DFT results

Formula, Space group, Case, Method, Mean distance to the closest neighbouring atom [Å], Height difference between the highest and lowest nuclei in the film [Å], Shortest interatomic distance [Å]
CaCu2O3, No. 59, "(100) facet, 8.1 Å film", r2SCAN, 1.914, 6.229, 1.803